Calculated properties

Ir(111) with a quarter monolayer of O adsorbed at fcc hollows in a (2×2) pattern, Ga atom (in Cl2Ga; bonded to 2 Cl, and to 2 Ir of the surface) of reacted GaCl3 (split into Cl2Ga (on Ir) and Cl (on Ir)), coverage 0.98 per nm²; r2SCAN ΔSCF on r2SCAN+rVV10 geometries (remark: its lab check passed, but had no case like this; its calibration, in a metal, may not carry over; other products may be lower); Ga 2p3/2 core-level binding energy (CLBE, Fermi-level reference, aligned to one measured peak): 1116.78 eV
amorphous In-Ga-Zn oxide (In:Ga:Zn = 1:1:2), 13 O atoms (those within 4 Å of the defect) at an O vacancy holding one H (charge +1; as H on metal; the missing O was bonded to 1 In, 1 Ga and 2 Zn; nearest metals Ga at 1.8 Å, Zn at 2.2 Å, In at 2.5 Å, Zn at 2.9 Å and Ga at 3.2 Å); r²SCAN (remark: not checked against measurements; a learned potential made the glass; without the cell's charged background, about 0.2 eV higher per unit of positive charge); mean initial-state ΔEB(O 1s) relative to the same atoms with no defect: 0.12 eV
protolysis reaction PtF6(g) + HN(CH3)2(g) → Pt(N(CH3)2)F5(g) + HF(g); ωB97X-D3(BJ) (remark: spin-contaminated); activation entropy ΔS‡ at 298 K and 1 bar for the singlet pathway from isolated reactants: -132.8 J/(mol K); change in zero-point energy on going from the free reactants to the singlet transition state: -9.2 kJ/mol
octafluorocyclobutane adsorbed on aminated monoclinic HfO2(001), with 3.8 bridging NH2 and 3.8 bridging OH per nm², coverage 0.95 per nm², intact; r2SCAN+rVV10 (remark: the surface is metastable, as it has a lower form); d_min(F_ads-Hf_surf): 2.80 angstrom; largest change in d(C–F) from the free to the adsorbed molecule: 0.010 angstrom
wurtzite CdSe, Pd_i defect; HSE06 (remark: a lower state may be missing; this method missed its lab check on levels); zero-phonon line energy E_ZPL for capture of an electron by the defect with charge +1: 1.02 eV; relaxation energy E_rel (electron capture, initial charge +1): 0.31 eV; avg. phonon energy (e⁻ capture at q = +1): 19 meV; Huang–Rhys factor S (lower bound, electron capture, q = +1): 16.6; classical activation energy for non-radiative electron capture by a centre of charge +1: 0.40 eV; PL peak position for radiative electron capture by the +1 charge state: 0.71 eV
cubic Y2O3 (Ia-3, cubic), Sb_Y defect, on the Y site with 6 O neighbours at a mean 2.28 Å, net spin 0 μB at charge -2 and 1 μB at charge -3; HISS (remark: it has rearranged away from the named sites; one charge is never the lowest (negative U); such values missed their lab check); relaxation energy in charge state -2, from the equilibrium geometry of charge state -3: 2.09 eV
C-type Sc2O3, Pb_Sc defect, on the 8a site with 6 O neighbours at a mean 2.12 Å; G0W0@r2SCAN + r2SCAN relaxation energies (remark: spin-orbit coupling matters here, and is left out; the host's gap may be too narrow; not converged with the cell's size; not checked against measurements); (+/-) defect level above the top of the valence band: 3.01 eV
α-Al2O3 (R-3c, rhombohedral), C_Al–Si_Al center, charge -1, C1 symmetry, local vibrational mode: the highest of 5; PBEsol at r2SCAN's lattice (remark: its lab check passed, but had no case like this); harmonic frequency: 1145 cm-1
Si44O66 model of amorphous SiOₓ with x = 1.5, reaction Si-O + HCl → Si-Cl + H-O of one molecule with one Si-O bond, at one 1.63 Å bond picked as typical, with the attacked Si bonded to 4 O, and the leaving O to 2 Si at an angle of 156° to the bond, with the molecule beside it, before it reacts; r2SCAN+rVV10 (remark: the glass is a bond-switching model); Si···O separation of the attacked centre and the leaving atom: 1.62 angstrom; distance between the attacked Si and the Cl of the molecule: 3.61 angstrom; distance between the attacking molecule's chlorine and the transferring hydrogen: 1.30 angstrom; O···H distance (leaving atom to transferred atom): 2.95 angstrom
amorphous In-Zn oxide (In:Zn = 5:1), In atom (bonded to 5 O; 3.79 Å from the defect) at an O vacancy holding one H (charge -1; as H on metal; the missing O was bonded to 4 In; nearest metals In at 2.0 Å, In at 2.2 Å, In at 2.3 Å, In at 2.4 Å and Zn at 3.3 Å); LAK on r2SCAN geometries (remark: such values missed their lab check, which had only other elements; a learned potential made the glass; it may ionize in a larger cell; metals trap two of the electrons, and in HSE06 such forms are almost never as stable as charge +1); quadrupole coupling constant C_Q of ¹¹⁵In: -115 MHz
reaction Ni(CH2CHCH2)(Cp)* → Ni(cyclo[CCHCHCHCH])(CH2CHCH2)* + H* on Ni/Si-terminated NiSi(111) precovered with 5.2 Cl per nm², 1.16 nm² cell; RPBE//rev-vdW-DF2 (remark: the layer rearranges into a higher form than its reference, and a lower one may exist; the search may have missed a lower arrangement of the layer); transition-state energy relative to the gas-phase reactant: 1.99 eV
WC (P-6m2), free-standing 0.71 nm thick (0001) film, 5 atomic layers, both faces W-terminated, with 6.8 H atoms/nm² adsorbed in an ordered layer on the top face, 300 K, current along [1-100]; PBEsol + non-self-consistent spin-orbit coupling on rescaled r2SCAN geometries (remark: not checked against measurements); width-normalized ballistic conductance: 5.95 G₀/nm; ballistic conductance per unit cross-sectional area: 0.653 ×10¹⁵ S/m²; (G_bal/A)/(G_bal/A)_bulk: 2.19; electrical conductivity normalized to the bulk value for the same constant relaxation time: 1.85; ballistic conductance relative to the clean film along the same crystal direction: 0.970